Compound  Space group  Case  Method  Result
rhombohedral TaW<sub>6</sub>(10-10) surface  R-3  d<sub>slab</sub> = 6.8 Å  DFT-PBEsol  work function 4.60 eV
orthorhombic Ag<sub>3</sub>AsS<sub>4</sub>(100) surface  Pmn2<sub>1</sub>  d<sub>slab</sub> = 7.7 Å  BLYP+D3  ionization energy 5.36 eV